Simulation summary

[DFT-PBE] Hf₂O₆PbSr (space group P4mm): formation energy = -2.89 eV per atom